Calculated properties

crystal & space group & case & functional & remark & calculated largest Eg near the Fermi energy [eV] & calculated energy of the lowest unoccupied state relative to the highest occupied state [eV] \\
\hline
Al1 As1 In1 Sb1 & P3m1 & magnesium on the indium site (next to 1 As and 3 Sb), 1 in 8 & PBE0-1/3 & - & 0.693 & 0.000 \\
Bi1 Br1 Se1 & - & antimony on the selenium site in a sheet, 1 in 12 & r²SCAN+D3(BJ)-ATM & doubtful: differences from other cells or methods may come from unequal k-meshes, smearings or other settings & 1.631 & 0.000 \\